First-principles data

Q: What does rev-vdW-DF2 give for solid Co(C9H18N)4 (C9H18N has SMILES CC(C)(C)C(=[N-])C(C)(C)C) (P1̄ molecular crystal with 2 formula units in the primitive unit cell)?
A: The calculated density is 1.094 g/cm3.

Task: estimate the rev-vdW-DF2 result for solid Ga2(CH2SiMe3)4(OiPr)2 (CH2SiMe3 has SMILES C[Si](C)(C)[CH2-]) (molecular crystal, space group P1̄, Z = 2 in the primitive cell, hypothetical structure based on the In analogue).
Answer: calculated density 1.209 g/cm3

Q: What does r²SCAN give for amorphous NbN (remark: not checked against measurements; a learned potential made the glass)?
A: The density is 7.47 g/cm³ and the rough bulk modulus is 240 GPa.

Task: estimate the rev-vdW-DF2 result for solid Ni(C12H15N2Si)2 (C12H15N2Si has SMILES C[Si](C)(C)[N-]c1cccc2cccnc12) (C2/c molecular crystal with 4 formula units in the primitive unit cell).
Answer: calculated density 1.315 g/cm3 and lattice parameter along the unique axis 14.972 angstrom